Calculated properties

L12 TiRh3, +3% uniaxial strain along [111], other dimensions held / HSE03 / density of states within about 0.2 eV of the Fermi level: 0.678 states/eV per atom / mean Fermi velocity: 5.089 10⁵ m/s / energy relative to the unstrained cell: 18.11 meV/atom / uniaxial stress, positive in tension: 13.45 GPa
HfTiSi (space group Fmmm) / r2SCAN+SOC / density of states within about 0.2 eV of the Fermi level: 0.418 states/eV per atom
tetragonal MgZrPd2 (space group P4/mmm, tetragonal) / PBEsol / density of states within about 0.2 eV of the Fermi level: 0.745 states/eV per atom / mean Fermi velocity: 4.056 10⁵ m/s / Drude plasma energy (mean over directions): 5.516 eV / Drude plasma energy (in the basal plane): 5.183 eV / Drude plasma energy (along c): 6.129 eV / resistivity times mean free path, ρλ (mean over directions): 9.030 10⁻¹⁶ Ω m²
monoclinic Ti2Zr4N3 (space group Cm, monoclinic) / r2SCAN / density of states within about 0.2 eV of the Fermi level: 0.531 states/eV per atom
tetragonal BaAg2Si2 (space group I4/mmm, tetragonal), -2% biaxial strain in the (110) plane / PBEsol / density of states within about 0.2 eV of the Fermi level: 0.371 states/eV per atom / energy relative to the unstrained cell: 7.197 meV/atom / mean in-plane stress, positive in tension: -2.845 GPa
tetragonal HfVSn (space group I4/mmm, tetragonal) / r2SCAN+SOC / density of states within about 0.2 eV of the Fermi level: 0.560 states/eV per atom
trigonal MgPd3Ag2 (space group P-3m1, trigonal) / LDA (VWN) / density of states within about 0.2 eV of the Fermi level: 0.210 states/eV per atom
tetragonal Au2Cu3 (space group I4/mmm, tetragonal), at 12 GPa / AM05 / density of states within about 0.2 eV of the Fermi level: 0.284 states/eV per atom
hexagonal TaNi6Zn (space group P-6m2, hexagonal) / PBEsol / density of states within about 0.2 eV of the Fermi level: 0.658 states/eV per atom / shear modulus (Hill average): 83.29 GPa / Young's modulus (Hill average): 222.1 GPa / elastic constant C11: 345.5 GPa / elastic constant C12: 171.1 GPa / elastic constant C13: 142.9 GPa
hexagonal cobalt(II) selenide (space group P63/mmc, hexagonal) / r2SCAN / density of states within about 0.2 eV of the Fermi level: 0.722 states/eV per atom / mean Fermi velocity: 3.378 10⁵ m/s / shear modulus (Hill average): 49.00 GPa / Young's modulus (Hill average): 131.7 GPa / elastic constant C11: 222.7 GPa / elastic constant C12: 100.2 GPa
CeFeGe3 (space group I4mm) / rSCAN (remark: doubtful: the average over energy may be far from the value at the Fermi level itself, and can even change the other way) / density of states within about 0.2 eV of the Fermi level: 0.907 states/eV per atom
cubic HfPdAgAl (space group F-43m, cubic), on the lattice of HfPdAgIn / r2SCAN+rVV10 / density of states within about 0.2 eV of the Fermi level: 0.390 states/eV per atom / mean Fermi velocity: 5.434 10⁵ m/s
trigonal SrTbZn2Ga2 (space group P-3m1, trigonal) / HISS / density of states within about 0.2 eV of the Fermi level: 0.294 states/eV per atom / spin polarisation near the Fermi level: -0.93 % / largest spin moment on one atom: 6.081 μB
orthorhombic InSn2 (space group Pnnm, orthorhombic), on the lattice of AuSn2 / HSE06 (remark: doubtful) / density of states within about 0.2 eV of the Fermi level: 0.541 states/eV per atom
rhombohedral CaPdCuZn (space group R3m, rhombohedral) / r2SCAN+SOC / density of states within about 0.2 eV of the Fermi level: 0.394 states/eV per atom / mean Fermi velocity: 7.962 10⁵ m/s
FeSnF6 (space group R-3) / LDA+U (remark: doubtful: the run may have ended in a false, metastable or unconverged electronic or spin state) / density of states within about 0.2 eV of the Fermi level: 0.589 states/eV per atom / spin polarisation near the Fermi level: -94.27 %
hexagonal Sc4InGaC2 (space group P-6m2, hexagonal) / r2SCAN-L / density of states within about 0.2 eV of the Fermi level: 0.505 states/eV per atom
LaY2In (space group P4/mmm) / LDA / density of states within about 0.2 eV of the Fermi level: 0.932 states/eV per atom / mean Fermi velocity: 2.973 10⁵ m/s
tetragonal ScPt3Al2 (space group P4/mmm, tetragonal), on the lattice of ScIr3Al2 / LDA / density of states within about 0.2 eV of the Fermi level: 0.407 states/eV per atom
CaLaS2 (space group P4/mmm) / vdW-DF3-opt2 / density of states within about 0.2 eV of the Fermi level: 0.305 states/eV per atom / mean Fermi velocity: 7.390 10⁵ m/s
rhombohedral Ti2CuAl3 (space group R-3m, rhombohedral), +1.5% biaxial strain in the (11-20) plane / r2SCAN+D3(BJ) / density of states within about 0.2 eV of the Fermi level: 0.465 states/eV per atom / spin polarisation near the Fermi level: -40.67 % / largest spin moment on one atom: 0.812 μB / energy relative to the unstrained cell: 6.200 meV/atom / mean in-plane stress, positive in tension: 4.347 GPa
MgAg2Cu (space group I4/mmm) / LDA / density of states within about 0.2 eV of the Fermi level: 0.286 states/eV per atom / mean Fermi velocity: 12.11 10⁵ m/s
trigonal Ge2SSe2Te (space group P3m1, trigonal), on the lattice of Pt2SSe2Te / r2SCAN+rVV10 / density of states within about 0.2 eV of the Fermi level: 0.384 states/eV per atom
monoclinic CaNi3ZnAl (space group P2/m, monoclinic), -0.5% uniaxial strain along [100] / PBEsol / density of states within about 0.2 eV of the Fermi level: 0.563 states/eV per atom / energy relative to the unstrained cell: 0.164 meV/atom / uniaxial stress, positive in tension: -0.711 GPa
monoclinic HfAu4Ag (space group C2/m, monoclinic) / PBEsol (remark: doubtful: the cell's symmetry or starting geometry may have kept it from a lower structure) / density of states within about 0.2 eV of the Fermi level: 0.514 states/eV per atom / Drude plasma energy (mean over directions): 5.271 eV / resistivity times mean free path, ρλ (mean over directions): 11.56 10⁻¹⁶ Ω m²
orthorhombic Nb2AsP (space group Imm2, orthorhombic) / BLYP / density of states within about 0.2 eV of the Fermi level: 0.229 states/eV per atom / mean Fermi velocity: 2.866 10⁵ m/s
trigonal Nb3Co2Cu (space group P-3m1, trigonal), +1% uniaxial strain along [11-20] / PBEsol / density of states within about 0.2 eV of the Fermi level: 0.845 states/eV per atom / energy relative to the unstrained cell: 0.912 meV/atom / uniaxial stress, positive in tension: 2.049 GPa
monoclinic Sn2HfTe6 (space group C2/m, monoclinic) / rev-vdW-DF2 / density of states within about 0.2 eV of the Fermi level: 0.682 states/eV per atom
tetragonal LaYAgCu (space group P4mm, tetragonal) / PBEsol / density of states within about 0.2 eV of the Fermi level: 0.896 states/eV per atom / mean Fermi velocity: 3.763 10⁵ m/s / shear modulus (Hill average): 21.98 GPa / Young's modulus (Hill average): 59.40 GPa / elastic constant C11: 82.18 GPa / elastic constant C12: 56.77 GPa
tetragonal CaCu3B (space group P4mm, tetragonal), on the lattice of CaPd3B / PBEsol / density of states within about 0.2 eV of the Fermi level: 0.384 states/eV per atom
ScZr3Sn2 (space group P-4m2) / AM05 / density of states within about 0.2 eV of the Fermi level: 0.905 states/eV per atom
cubic Si4C3Ge (space group P-43m, cubic), at 8 GPa / PBEsol / density of states within about 0.2 eV of the Fermi level: 0.150 states/eV per atom